gaseous PtBr2(CO)2, name: dibromodicarbonylplatinum
functional: CCSD(T)//ωB97X-D3(BJ)
remark: not checked against measurements
vertical ionization potential: 9.61 eV
IE_ad: 9.24 eV
vertical first electron affinity: 1.03 eV
adiabatic electron affinity: 1.92 eV
vertical photodetachment energy of the anion: 2.84 eV

gaseous CuF(hfac), name: fluoro(hexafluoroacetylacetonato)copper
functional: ωB97M-V//ωB97X-D3(BJ)
remark: not checked against measurements
vertical ionization potential: 10.55 eV
adiabatic electron affinity: 3.12 eV

gaseous RuOBr4, name: tetrabromooxoruthenium
functional: r²SCAN-D4//ωB97X-D3(BJ)
remark: not checked against measurements; this method's vertical and adiabatic electronic energies are in an impossible order, so at least one is poor
vertical ionization potential: 9.07 eV
adiabatic IP (cation undergoes rearrangement): 9.39 eV

gaseous Cu(nacnac)(SMe2), name: (dimethyl sulfide)(N,N'-dimethyl-2,4-pentanediiminato)copper
functional: B2GP-PLYP-D3(BJ)//ωB97X-D3(BJ)
remark: not checked against measurements; spin-contaminated
vertical ionization potential: 6.40 eV
IE_ad: 6.26 eV

gaseous Mn(CF3)(CO)5, name: pentacarbonyl(trifluoromethyl)manganese
functional: PBE0-D3(BJ)//ωB97X-D3(BJ)
remark: not checked against measurements; the double hybrid and the other functionals disagree
vertical ionization potential: 9.22 eV
IE_ad: 8.85 eV

gaseous TaCl5(NH3), name: amminepentachlorotantalum
functional: CCSD(T)//ωB97X-D3(BJ)
remark: not checked against measurements
vertical ionization potential: 10.61 eV
IE_ad: 9.86 eV
vertical first electron affinity: 1.98 eV
adiabatic electron affinity: 2.29 eV
vertical photodetachment energy of the anion: 2.52 eV

gaseous SeCl(NEt2), name: chloro(diethylamido)selenium
functional: r²SCAN-D4//ωB97X-D3(BJ)
remark: not checked against measurements
vertical ionization potential: 8.28 eV
adiabatic electron affinity (anion is a weakly bound complex of fragments): 1.78 eV

gaseous NiCl2(OH2), name: aquadichloronickel
functional: r²SCAN-D4//ωB97X-D3(BJ)
remark: not checked against measurements; this method's vertical and adiabatic electronic energies are in an impossible order, so at least one is poor
vertical ionization potential: 9.76 eV
IE_ad: 9.95 eV

gaseous VEt4, name: tetraethylvanadium
functional: PBE0-D3(BJ)//ωB97X-D3(BJ)
remark: not checked against measurements
vertical ionization potential: 6.78 eV
adiabatic IP (cation undergoes rearrangement): 5.49 eV
vertical first electron affinity: 0.89 eV
adiabatic electron affinity: 1.38 eV
vertical photodetachment energy of the anion: 1.72 eV

gaseous B(CH2SiMe3)Cl2, name: dichloro(trimethylsilylmethyl)borane
functional: CCSD(T)//ωB97X-D3(BJ)
vertical ionization potential: 10.54 eV
IE_ad: 9.61 eV

gaseous La(OAc)3, name: tris(acetato)lanthanum
functional: r²SCAN-D4//ωB97X-D3(BJ)
remark: not checked against measurements; this method's vertical and adiabatic electronic energies are in an impossible order, so at least one is poor
vertical ionization potential: 9.08 eV
adiabatic IP (cation undergoes rearrangement): 9.15 eV

gaseous La(vinyl)3, name: trivinyllanthanum
functional: B2GP-PLYP-D3(BJ)//ωB97X-D3(BJ)
remark: not checked against measurements
vertical ionization potential: 8.36 eV
adiabatic IP (cation undergoes rearrangement): 4.61 eV
vertical first electron affinity: 0.28 eV
adiabatic electron affinity: 0.43 eV
vertical photodetachment energy of the anion: 0.55 eV

gaseous YPhCl2, name: dichloro(phenyl)yttrium
functional: ωB97M-V//ωB97X-D3(BJ)
remark: not checked against measurements
vertical ionization potential: 9.34 eV
adiabatic IP (cation undergoes rearrangement): 7.77 eV
vertical first electron affinity: 0.84 eV
adiabatic electron affinity (rearranged anion): 1.17 eV
anion VDE (rearranged anion structure): 1.39 eV

gaseous SbMe2(NEt2), name: (diethylamido)dimethylantimony
functional: PBE0-D3(BJ)//ωB97X-D3(BJ)
remark: not checked against measurements
vertical ionization potential: 7.41 eV
IE_ad: 6.90 eV

gaseous ScCl3(NMe3), name: trichloro(trimethylamine)scandium
functional: ωB97M-V//ωB97X-D3(BJ)
remark: not checked against measurements
vertical ionization potential: 10.83 eV
ionization energy (adiabatic, cation in loosely held pieces): 9.22 eV
adiabatic electron affinity: 0.54 eV
vertical photodetachment energy of the anion: 1.20 eV

gaseous SbCl3(thf), name: trichloro(tetrahydrofuran)antimony
functional: CCSD(T)//ωB97X-D3(BJ)
remark: not checked against measurements
vertical ionization potential: 9.84 eV
IE_ad: 9.06 eV
vertical first electron affinity: 0.08 eV
adiabatic electron affinity (anion is a weakly bound complex of fragments): 1.64 eV
vertical photodetachment energy of the anion (loosely associated fragments): 3.68 eV

gaseous SbMe2(NHtBu), name: (tert-butylamido)dimethylantimony
functional: B2GP-PLYP-D3(BJ)//ωB97X-D3(BJ)
remark: not checked against measurements
vertical ionization potential: 8.19 eV
IE_ad: 7.35 eV

gaseous CoCp(CO)(SMe2), name: carbonyl(cyclopentadienyl)(dimethyl sulfide)cobalt
functional: PBE0-D3(BJ)//ωB97X-D3(BJ)
remark: not checked against measurements; the double hybrid and the other functionals disagree; a ground state's spin is unsure
vertical ionization potential: 6.11 eV
IE_ad: 5.82 eV
adiabatic electron affinity (anion is a weakly bound complex of fragments): 0.53 eV

gaseous NbO(OH)(OiPr)2, name: hydroxodiisopropoxooxoniobium
functional: PBE0-D3(BJ)//ωB97X-D3(BJ)
remark: not checked against measurements
vertical ionization potential: 9.57 eV
IE_ad: 9.15 eV
adiabatic electron affinity: -0.03 eV
vertical photodetachment energy of the anion: 1.05 eV

gaseous MoCl5(py), name: pentachloro(pyridine)molybdenum
functional: ωB97M-V//ωB97X-D3(BJ)
remark: not checked against measurements; far from the other functionals
vertical ionization potential: 8.88 eV
IE_ad: 8.72 eV
adiabatic electron affinity: 4.05 eV
vertical photodetachment energy of the anion: 4.20 eV

gaseous Si(NEtMe)(OMe)2, name: (ethylmethylamido)dimethoxosilicon
functional: CCSD(T)//ωB97X-D3(BJ)
remark: not checked against measurements
vertical ionization potential: 7.01 eV
IE_ad: 5.53 eV
vertical first electron affinity: 0.44 eV
adiabatic electron affinity: 1.31 eV
vertical photodetachment energy of the anion: 2.15 eV

gaseous Ni(allyl)(hfac), name: (allyl)(hexafluoroacetylacetonato)nickel
functional: PBE0-D3(BJ)//ωB97X-D3(BJ)
remark: not checked against measurements; the double hybrid and the other functionals disagree
vertical ionization potential: 8.10 eV

gaseous Zr(OMe)3(OSiMe3), name: trimethoxo(trimethylsiloxo)zirconium
functional: r²SCAN-D4//ωB97X-D3(BJ)
remark: not checked against measurements
vertical ionization potential: 8.48 eV
IE_ad: 8.47 eV

gaseous CoCp(vtms), name: (cyclopentadienyl)(vinyltrimethylsilane)cobalt
functional: PBE0-D3(BJ)//ωB97X-D3(BJ)
remark: not checked against measurements
vertical ionization potential: 7.06 eV
vertical first electron affinity: 0.32 eV
adiabatic electron affinity: 0.77 eV
vertical photodetachment energy of the anion: 0.89 eV